Simulation summary

r2SCAN+U predicts that Li3Nb4VO12 (P1) has a μ0M of 0.11 T and a spin polarization P at the Fermi energy of -85 %.